| crystal | symmetry | case | method | remark | result |
|---|---|---|---|---|---|
| V5Tl3O14 | P31m, No. 157 | (10-10) surface plane, O-terminated, with Tl beneath | r²SCAN | - | offset of occupied surface levels above the VB edge 0.16 eV; mean tensile surface stress (τ11 + τ22)/2 1.9 N/m |
| CsTbP4O12 | P21 | (100) surface, ending in O over O and P | r²SCAN | 4f levels left out | offset of occupied surface levels above the VB edge 0.93 eV; mean tensile surface stress (τ11 + τ22)/2 0.8 N/m |
| Y2NiMnO6 | P21/c | (010) surface, ending in O over O and Y | r2SCAN+U | - | offset of occupied surface levels above the VB edge 0.34 eV; surface LUMO depth below the bulk conduction band minimum 0.56 eV; mean tensile surface stress (τ11 + τ22)/2 0.6 N/m |
| GaInZn3O6 | R3m, No. 160 | (11-20) surface plane, GaInZn3O6-terminated, with GaInZn3O6 beneath | r²SCAN | - | offset of occupied surface levels above the VB edge 0.16 eV; mean tensile surface stress (τ11 + τ22)/2 0.6 N/m |
| YAlGeO5 | Pbam | (010) surface, ending in 2 O over Y | r²SCAN | - | offset of occupied surface levels above the VB edge 1.19 eV; mean tensile surface stress (τ11 + τ22)/2 1.7 N/m |
| double perovskite Sc2MnNiO6 | - | (001) surface plane, terminated by half a plane of Sc2O2, with O beneath | r2SCAN+U | - | offset of occupied surface levels above the VB edge 0.35 eV; mean tensile surface stress (τ11 + τ22)/2 -0.3 N/m |
| Ca2Zr7O16 | R-3 | (11-23) surface, ending in 5 O over 3 O | r²SCAN | - | offset of occupied surface levels above the VB edge 0.13 eV; mean tensile surface stress (τ11 + τ22)/2 3.0 N/m |
| Ba2B2O5 (barium pyroborate) | P21/c, No. 14 | (001) surface plane, O-terminated, with Ba beneath | r²SCAN | - | offset of occupied surface levels above the VB edge 0.20 eV; mean tensile surface stress (τ11 + τ22)/2 1.0 N/m |
| VZrO4 | P2/c, No. 13 | (11-1) surface plane, O-terminated, with 2 O beneath | r2SCAN+U | - | offset of occupied surface levels above the VB edge 0.11 eV; mean tensile surface stress (τ11 + τ22)/2 3.2 N/m |
| Bi2CaF12 | P-1, No. 2 | (010) surface plane, terminated by 2 F, with Bi, 4 F and Ca beneath | r2SCAN+rVV10 | - | offset of occupied surface levels above the VB edge 0.59 eV; mean tensile surface stress (τ11 + τ22)/2 -0.1 N/m |
| CuCaP4O12 | C2/c, No. 15 | (11-1) surface plane, terminated by O (out of PO), with half a plane of P, 3 O, P (out of PO) and O beneath | r²SCAN | - | offset of occupied surface levels above the VB edge 0.36 eV; mean tensile surface stress (τ11 + τ22)/2 0.6 N/m |
| Ba2SiSe4 | P21/m, No. 11 | (001) surface plane, Ba-terminated, with Se beneath | r2SCAN+rVV10 | - | offset of occupied surface levels above the VB edge 0.20 eV; mean tensile surface stress (τ11 + τ22)/2 0.4 N/m |